First-principles data

r²SCAN, from the optical spectrum gives hafnium indium carbide MAX phase (wavelength: 633, thickness: 10) a free-carrier plasma frequency ωp of 4.20 eV. r²SCAN, from the optical spectrum gives tetragonal GdAsSe (P4/nmm, #129) (wavelength: 633, thickness: 10) a free-carrier plasma frequency ωp of 4.81 eV.